Calculated properties

HSE03 predicts that the (110) surface of Y2NiF8 in C2/m (11.0 Å film) has a VBM depth below vacuum of 7.63 eV.
LDA predicts that a Sr3As2(010) slab in #71 (6.0 Å thick layer) has a VBM depth below vacuum of 2.51 eV.